{"compound": "Al5InGa2N8", "space_group": "Cm", "method": "revPBE+D3(BJ)", "remark": "doubtful: it includes the strain energy of another functional's geometry", "E_mix (ref. In3GaN4 and Al3GaN4, both Pm) [meV atom⁻¹]": 22.32}